Calculated properties

r2SCAN+SOC run on B2 TiRh (Pm-3m), geometry optimized at the r²SCAN level (remark: the lattice has imaginary phonons at 295 K in one or more functionals) finished: mean Fermi velocity = 4.12 ×10⁵ m/s
LAK run on LiRhGa2 (Fm-3m), r2SCAN structure finished: mean Fermi velocity = 9.76 ×10⁵ m/s
LAK run on hexagonal Re1 Si1 Zr1 (P-62m), geometry optimized at the r²SCAN level finished: mean Fermi velocity = 4.01 ×10⁵ m/s
DFT-PBEsol run on 6R-CaGe2 (R-3m), geometry optimized at the r²SCAN level finished: mean Fermi velocity = 4.89 ×10⁵ m/s
LAK run on B20 PtAl (P213), r2SCAN structure finished: mean Fermi velocity = 6.33 ×10⁵ m/s
LAK run on hexagonal P1 Ti1 (P63/mmc), geometry optimized at the r²SCAN level finished: mean Fermi velocity = 3.88 ×10⁵ m/s
DFT-PBEsol run on filled skutterudite LaFe4P12, geometry optimized at the r²SCAN level finished: mean Fermi velocity = 1.89 ×10⁵ m/s
r2SCAN+SOC run on C14 Laves phase LuOs2, geometry optimized at the r²SCAN level finished: mean Fermi velocity = 2.84 ×10⁵ m/s